Computed values

Formula & Symmetry & Functional & Absorptive part of the interband relative permittivity at 0.5 eV & Absorptive part of the interband relative permittivity at 0.75 eV & Absorptive part of the interband relative permittivity at 1 eV & Absorptive part of the interband relative permittivity at 1.25 eV & Absorptive part of the interband relative permittivity at 1.5 eV & Absorptive part of the interband relative permittivity at 2 eV \\
\hline
ordered YSb₀.₈As₀.₂ & No. 139 & r2SCAN+rVV10 & 3.9 & 1.5 & 7.3 & 14 & 13 & 11 \\
LaPd₂Zn₁₀ intermetallic & No. 69 & r²SCAN & 142 & 79 & 43 & 28 & 21 & 15 \\
Nb8Ir & I4/mmm & r²SCAN & 125 & 77 & 50 & 41 & 36 & 28 \\
YRhAl₂ intermetallic & No. 63 & r²SCAN & 51 & 41 & 25 & 22 & 20 & 16 \\